DFT results

r²SCAN run on rhombohedral SrLa2Ir in R3m, #160 finished: Sr 4d partial density of states at the Fermi level per eV per Sr atom = 0.79, La 5d partial density of states at the Fermi level per eV per La atom = 0.71, La 4f partial density of states at the Fermi level per eV per La atom = 0.058, Ir 5d partial density of states at the Fermi level per eV per Ir atom = 0.076
r2SCAN+rVV10 run on trigonal NbVCSe2 in P3m1, #156 finished: Nb 4d partial density of states at the Fermi level per eV per Nb atom = 0.30, V 3d partial density of states at the Fermi level per eV per V atom = 0.43, C 2p partial density of states at the Fermi level per eV per C atom = 0.048, Se 4p partial density of states at the Fermi level per eV per Se atom = 0.12
r²SCAN run on triclinic BiPd2O4 in P-1, #2 finished: Bi 6s partial density of states at the Fermi level per eV per Bi atom = 0.010, Bi 6p partial density of states at the Fermi level per eV per Bi atom = 0.073, Pd 4d partial density of states at the Fermi level per eV per Pd atom = 0.53, O 2p partial density of states at the Fermi level per eV per O atom = 0.13
r²SCAN run on hexagonal Ir5B4 in P63/mmc, #194 finished: Ir 5d partial density of states at the Fermi level per eV per Ir atom = 0.44, B 2p partial density of states at the Fermi level per eV per B atom = 0.099
r²SCAN run on tetragonal Y2ZnIn in P4/mmm, #123 finished: Y 4d partial density of states at the Fermi level per eV per Y atom = 1.10, Zn 3d partial density of states at the Fermi level per eV per Zn atom = 0.021, In 5s partial density of states at the Fermi level per eV per In atom = 0.029, In 5p partial density of states at the Fermi level per eV per In atom = 0.22
r²SCAN run on NdIr2B2 in Fddd finished: Nd 5d partial density of states at the Fermi level per eV per Nd atom = 0.85, Ir 5d partial density of states at the Fermi level per eV per Ir atom = 0.30, B 2p partial density of states at the Fermi level per eV per B atom = 0.18
r2SCAN+rVV10 run on hexagonal Y6CoBi2 in P-62m, #189 finished: Y 4d partial density of states at the Fermi level per eV per Y atom = 0.64, Co 3d partial density of states at the Fermi level per eV per Co atom = 0.30, Bi 6s partial density of states at the Fermi level per eV per Bi atom = 0.009, Bi 6p partial density of states at the Fermi level per eV per Bi atom = 0.064
r²SCAN run on tetragonal MoCr2Rh5 in I4/mmm, #139 finished: Mo 4d partial density of states at the Fermi level per eV per Mo atom = 1.23, Cr 3d partial density of states at the Fermi level per eV per Cr atom = 0.85, Rh 4d partial density of states at the Fermi level per eV per Rh atom = 0.71
r²SCAN run on Au5In3 in Cmmm finished: Au 5d partial density of states at the Fermi level per eV per Au atom = 0.098, In 5s partial density of states at the Fermi level per eV per In atom = 0.22, In 5p partial density of states at the Fermi level per eV per In atom = 0.26
r²SCAN run on cubic Ba3Pt4Zn4 in I-43m, #217 finished: Ba 5d partial density of states at the Fermi level per eV per Ba atom = 0.36, Pt 5d partial density of states at the Fermi level per eV per Pt atom = 0.12, Zn 3d partial density of states at the Fermi level per eV per Zn atom = 0.007
r²SCAN run on orthorhombic La2Pt3Ge in Fmmm, #69 finished: La 5d partial density of states at the Fermi level per eV per La atom = 0.33, La 4f partial density of states at the Fermi level per eV per La atom = 0.052, Pt 5d partial density of states at the Fermi level per eV per Pt atom = 0.17, Ge 4s partial density of states at the Fermi level per eV per Ge atom = 0.016, Ge 4p partial density of states at the Fermi level per eV per Ge atom = 0.56
r²SCAN run on α-USi2 finished: U 6d partial density of states at the Fermi level per eV per U atom = 0.34, U 5f partial density of states at the Fermi level per eV per U atom = 1.17, Si 3p partial density of states at the Fermi level per eV per Si atom = 0.16
r²SCAN run on Ta3W2Fe in P4/mmm finished: Ta 5d partial density of states at the Fermi level per eV per Ta atom = 0.36, W 5d partial density of states at the Fermi level per eV per W atom = 0.48, Fe 3d partial density of states at the Fermi level per eV per Fe atom = 0.47
r²SCAN run on cubic Y4InGa12 in Im-3m, #229 finished: Y 4d partial density of states at the Fermi level per eV per Y atom = 0.66, In 5s partial density of states at the Fermi level per eV per In atom = 0.12, In 5p partial density of states at the Fermi level per eV per In atom = 0.062, Ga 4s partial density of states at the Fermi level per eV per Ga atom = 0.080, Ga 4p partial density of states at the Fermi level per eV per Ga atom = 0.29
r²SCAN run on MgHf3Ni8 in R3m finished: Hf 5d partial density of states at the Fermi level per eV per Hf atom = 0.42, Ni 3d partial density of states at the Fermi level per eV per Ni atom = 0.47
r²SCAN run on Y8NiPd2 in C2/m finished: Y 4d partial density of states at the Fermi level per eV per Y atom = 0.92, Ni 3d partial density of states at the Fermi level per eV per Ni atom = 0.35, Pd 4d partial density of states at the Fermi level per eV per Pd atom = 0.16
r²SCAN run on monoclinic Y2CoNi in P21/m, #11 finished: Y 4d partial density of states at the Fermi level per eV per Y atom = 0.46, Co 3d partial density of states at the Fermi level per eV per Co atom = 0.42, Ni 3d partial density of states at the Fermi level per eV per Ni atom = 0.30
r²SCAN run on monoclinic Pd8GeP2 in C2/m, #12 finished: Pd 4d partial density of states at the Fermi level per eV per Pd atom = 0.27, Ge 4s partial density of states at the Fermi level per eV per Ge atom = 0.066, Ge 4p partial density of states at the Fermi level per eV per Ge atom = 0.35, P 3p partial density of states at the Fermi level per eV per P atom = 0.43
r²SCAN run on Ni2Pd6Cu3 in P-1 finished: Ni 3d partial density of states at the Fermi level per eV per Ni atom = 1.04, Pd 4d partial density of states at the Fermi level per eV per Pd atom = 0.44, Cu 3d partial density of states at the Fermi level per eV per Cu atom = 0.17
r²SCAN run on Mg5In4Al in P4/mmm finished: In 5s partial density of states at the Fermi level per eV per In atom = 0.12, In 5p partial density of states at the Fermi level per eV per In atom = 0.42, Al 3p partial density of states at the Fermi level per eV per Al atom = 0.41
r²SCAN run on tetragonal La2Ni4PdSi3 in P-4m2, #115 finished: La 5d partial density of states at the Fermi level per eV per La atom = 0.67, La 4f partial density of states at the Fermi level per eV per La atom = 0.089, Ni 3d partial density of states at the Fermi level per eV per Ni atom = 0.68, Pd 4d partial density of states at the Fermi level per eV per Pd atom = 0.41, Si 3p partial density of states at the Fermi level per eV per Si atom = 0.58
r²SCAN run on orthorhombic Y4PdTe in Pnma, #62 finished: Y 4d partial density of states at the Fermi level per eV per Y atom = 0.72, Pd 4d partial density of states at the Fermi level per eV per Pd atom = 0.11, Te 5s partial density of states at the Fermi level per eV per Te atom = 0.010, Te 5p partial density of states at the Fermi level per eV per Te atom = 0.038
r²SCAN run on tetragonal CaLaAu4Zn2 in P4/mmm, #123 finished: Ca 3d partial density of states at the Fermi level per eV per Ca atom = 0.41, La 5d partial density of states at the Fermi level per eV per La atom = 0.95, La 4f partial density of states at the Fermi level per eV per La atom = 0.12, Au 5d partial density of states at the Fermi level per eV per Au atom = 0.052, Zn 3d partial density of states at the Fermi level per eV per Zn atom = 0.004
r²SCAN run on LaMg2Sn in P4/mmm finished: La 5d partial density of states at the Fermi level per eV per La atom = 0.87, La 4f partial density of states at the Fermi level per eV per La atom = 0.079, Sn 5s partial density of states at the Fermi level per eV per Sn atom = 0.014, Sn 5p partial density of states at the Fermi level per eV per Sn atom = 0.22
r²SCAN run on monoclinic MnCo in Cm, #8 finished: Mn 3d partial density of states at the Fermi level per eV per Mn atom = 0.27, Co 3d partial density of states at the Fermi level per eV per Co atom = 0.52
r²SCAN run on orthorhombic Sr2RhCu in Amm2, #38 finished: Sr 4d partial density of states at the Fermi level per eV per Sr atom = 0.28, Rh 4d partial density of states at the Fermi level per eV per Rh atom = 0.39, Cu 3d partial density of states at the Fermi level per eV per Cu atom = 0.11
r²SCAN run on Ba2Pt4In3Ge in P-4m2 finished: Ba 5d partial density of states at the Fermi level per eV per Ba atom = 0.46, Pt 5d partial density of states at the Fermi level per eV per Pt atom = 0.26, In 5s partial density of states at the Fermi level per eV per In atom = 0.094, In 5p partial density of states at the Fermi level per eV per In atom = 0.47, Ge 4s partial density of states at the Fermi level per eV per Ge atom = 0.029, Ge 4p partial density of states at the Fermi level per eV per Ge atom = 0.68
r²SCAN run on hexagonal Y3CrAl3Sn2 in P-62m, #189 finished: Y 4d partial density of states at the Fermi level per eV per Y atom = 0.36, Cr 3d partial density of states at the Fermi level per eV per Cr atom = 0.30, Al 3p partial density of states at the Fermi level per eV per Al atom = 0.11, Sn 5s partial density of states at the Fermi level per eV per Sn atom = 0.008, Sn 5p partial density of states at the Fermi level per eV per Sn atom = 0.12
r²SCAN run on ScZr3Ru4 in R-3m finished: Sc 3d partial density of states at the Fermi level per eV per Sc atom = 0.15, Zr 4d partial density of states at the Fermi level per eV per Zr atom = 0.21, Ru 4d partial density of states at the Fermi level per eV per Ru atom = 0.17
r²SCAN run on rhombohedral Ti3Nb3Sb2 in R32, #155 finished: Ti 3d partial density of states at the Fermi level per eV per Ti atom = 1.60, Nb 4d partial density of states at the Fermi level per eV per Nb atom = 1.12, Sb 5s partial density of states at the Fermi level per eV per Sb atom = 0.020, Sb 5p partial density of states at the Fermi level per eV per Sb atom = 0.15
r2SCAN+rVV10 run on rock salt LaS in Fm-3m, #225 finished: La 5d partial density of states at the Fermi level per eV per La atom = 0.81, La 4f partial density of states at the Fermi level per eV per La atom = 0.20, S 3p partial density of states at the Fermi level per eV per S atom = 0.063
r²SCAN run on monoclinic Mg2CrTiN4 in P2/m, #10 finished: Cr 3d partial density of states at the Fermi level per eV per Cr atom = 0.54, Ti 3d partial density of states at the Fermi level per eV per Ti atom = 0.057, N 2p partial density of states at the Fermi level per eV per N atom = 0.16